Computed values

r²SCAN+rVV10 predicts that acetone adsorbed on Ru(0001), with a full layer of H in fcc hollows (molecularly adsorbed at 0.99 per nm²) (remark: at best metastable, as a reacted form is lower in r2SCAN+rVV10) has a net Bader charge on the adsorbate of -0.02 e and a work function change on adsorption of -0.43 eV.